First-principles data

With DFT (r2SCAN), we obtain for Li3 O4 Ta1 (I4/mmm) an E above hull of 60 meV per atom, a cohesion energy of 5.66 eV per atom, a density ρ of 6.20 g/cm3 and a heat of formation with spin-orbit effects included of -2.649 eV per atom.
With DFT (r2SCAN), we obtain for Be2 H8 La1 Li1 (P-3) an E above hull of 0.0 meV per atom, a cohesion energy of 3.03 eV per atom and a density ρ of 2.44 g/cm3.